Calculated properties

[HSE06 hybrid DFT] monoclinic Fr2Fe2Cl7 (Cm): computed minimum vertical gap between the valence and conduction bands = 2.18 eV, computed Eg (with SOC) = 2.13 eV
[r2SCAN+rVV10 shifted to the HSE06 gap] orthorhombic CsRb2CuO2 (Pnnm): RI at 589 nm (along a) = 1.89, index of refraction for b-polarized light (589 nm) = 1.90, refractive index nc at 589 nm = 1.90